{"formula": "tetragonal KCoO2", "sg": "P4_12_12, no. 92", "xc": "r²SCAN+U", "maximum altermagnetic spin splitting [eV]": 0.27, "avg. altermagnetic splitting ΔE_avg [eV]": 0.039, "energy of the lowest non-altermagnetic order relative to the lowest altermagnetic order [meV per magnetic atom]": 50.8}
{"formula": "tetragonal WNi4", "sg": "I4/m, no. 87", "xc": "DFT-r2SCAN", "E_f [eV atom⁻¹]": -0.06}
{"formula": "K2Pb2O3", "sg": "I213", "xc": "DFT-HSE06", "calculated VBM–CBM gap [eV]": 2.39}
{"formula": "orthorhombic LaRhAl2", "sg": "Cmcm, no. 63", "xc": "DFT-r2SCAN", "magnetization M [μB/atom]": 0.00}
{"formula": "tetragonal ScNbSb", "sg": "I4/mmm, no. 139", "xc": "DFT-r2SCAN", "ρ_calc [g cm⁻³]": 6.78, "energy above the convex hull of competing phases [meV/atom]": 34, "atomisation energy per atom [eV atom⁻¹]": 5.05, "N(EF) [per eV per atom]": 0.59}
{"formula": "rhombohedral GdTa4C5", "sg": "R-3m, no. 166", "xc": "DFT-r2SCAN", "volume [Å^3/atom]": 11.9}
{"formula": "monoclinic LiSbS2", "sg": "C2/c, no. 15", "xc": "r²SCAN+rVV10", "magnetization M [μB/atom]": 0.00}
{"formula": "Sr2Cu2ThSe5", "sg": "C2/m", "xc": "DFT-HSE06", "calculated VBM–CBM gap [eV]": 1.33}
{"formula": "monoclinic trivanadium heptaoxide (V3O7)", "sg": "P2_1/m, no. 11", "xc": "r²SCAN+rVV10", "remark": "the magnetic order is undecided", "magnetization M [μB/atom]": 0.10}
{"formula": "orthorhombic aluminum chloride oxide (AlOCl)", "sg": "Pmmn, no. 59", "case": "orbitals: Al Cl O", "xc": "r²SCAN+D4", "exfoliation energy per unit area [meV Å⁻²]": 12.1, "Al s contribution to the monolayer valence band maximum [%]": 0.0, "proportion of aluminum p states at the top of the valence band of a free-standing single layer [%]": 0.0, "Cl s contribution to the monolayer valence band maximum [%]": 0.0, "proportion of chlorine p states at the top of the valence band of a free-standing single layer [%]": 99, "O s contribution to the monolayer valence band maximum [%]": 0.0}
{"formula": "rhombohedral Ga3MoO6", "sg": "R-3, no. 148", "xc": "DFT-r2SCAN", "ρ_calc [g cm⁻³]": 6.61, "energy above the convex hull of competing phases [meV/atom]": 52, "atomisation energy per atom [eV atom⁻¹]": 5.11}
{"formula": "trigonal Sc3Cu2Sn3", "sg": "P3m1, no. 156", "case": "no spin", "xc": "DFT-r2SCAN", "E_f [eV atom⁻¹]": -0.55}
{"formula": "RbBiO3", "sg": "P3", "case": "compare: structure", "xc": "PBE against the same structure", "GGA-PBE energy difference, this structure minus the lower one in the trial report [meV/atom]": 26}
{"formula": "monoclinic KMnO2", "sg": "C2/m, no. 12", "xc": "r²SCAN+rVV10", "magnetization M [μB/atom]": 0.00}
{"formula": "rhombohedral HgMnF6", "sg": "R-3, no. 148", "xc": "r²SCAN+rVV10", "E_f [eV atom⁻¹]": -2.32}
{"formula": "tetragonal MoReB", "sg": "P4/mbm, no. 127", "xc": "DFT-r2SCAN", "ρ_calc [g cm⁻³]": 13.75, "atomisation energy per atom [eV atom⁻¹]": 6.76, "N(EF) [per eV per atom]": 0.53}
{"formula": "C14 GdRe2", "xc": "DFT-r2SCAN", "bulk modulus B0 [GPa]": 207}
{"formula": "YIrGa2", "sg": "Cmcm", "xc": "DFT-PBE", "magnetization M [μB/atom]": 0.00}
{"formula": "ThFe4As12", "sg": "Im-3", "xc": "DFT-r2SCAN", "bulk modulus B0 [GPa]": 133}
{"formula": "orthorhombic ZrVSi", "sg": "Pnma, no. 62", "xc": "DFT-PBE", "magnetization M [μB/atom]": 0.00}
{"formula": "trigonal thallium antimony ditelluride (TlSbTe2)", "sg": "P-3m1, no. 164", "xc": "r²SCAN+rVV10", "ρ_calc [g cm⁻³]": 7.13, "atomisation energy per atom [eV atom⁻¹]": 2.76, "N(EF) [per eV per atom]": 0.022, "experiment": "TlSbTe2 (R-3m): density = 7.26 g/cm³"}
{"formula": "tetragonal AgMn2InTe4", "sg": "I-42m, no. 121", "xc": "DFT-HSE06", "calculated minimum direct energy gap [eV]": 2.13}
{"formula": "orthorhombic Y3BC3", "sg": "Cmcm, no. 63", "xc": "DFT-r2SCAN", "E_f [eV atom⁻¹]": -0.58}
{"formula": "monoclinic BaLa(BO3)(CO3)", "sg": "P2_1/m, no. 11", "xc": "DFT-r2SCAN", "magnetization M [μB/atom]": 0.00}